glassy B21.9Si19.5O32.2N26.4 was studied in r2SCAN+rVV10 (remark: a learned potential made the glass), where its harmonic heat capacity at 500 K equals 1.09 J g⁻¹ K⁻¹ and its harmonic heat capacity at 600 K equals 1.18 J g⁻¹ K⁻¹.
Interstitial Ni in amorphous InGaZnO4 (mean over sites) was studied in HSE06 hybrid DFT (remark: this method failed its lab check; a learned potential made the glass; only 3 of 6 sites gave a value; often metastable), where its (+1/0) charge transition level above the VBM equals 3.20 eV and its (+1/0) charge transition level below the CBM equals -0.45 eV.
Within r2SCAN+rVV10, glassy Hf22.3Zr6.7Si4.3O66.7 (remark: a learned potential made the glass) is found to have a harmonic heat capacity at 100 K of 0.129 J g⁻¹ K⁻¹, a harmonic heat capacity at 150 K of 0.195 J g⁻¹ K⁻¹, a harmonic heat capacity at 200 K of 0.247 J g⁻¹ K⁻¹, a harmonic heat capacity at 250 K of 0.287 J g⁻¹ K⁻¹, a harmonic heat capacity at 300 K of 0.317 J g⁻¹ K⁻¹ and a harmonic heat capacity at 400 K of 0.356 J g⁻¹ K⁻¹.
Interstitial C in amorphous HfAl2O5 (mean over sites) was studied in HSE06 hybrid DFT (remark: this method failed its lab check; a learned potential made the glass), where its (−3/−4) charge transition level above the VBM equals 3.70 eV, its (−3/−4) charge transition level below the CBM equals 2.03 eV, its (+4/+2) charge transition level above the VBM equals 2.47 eV, its (+4/+2) charge transition level below the CBM equals 3.26 eV, its (+2/0) charge transition level above the VBM equals 3.65 eV and its (+2/0) charge transition level below the CBM equals 2.08 eV.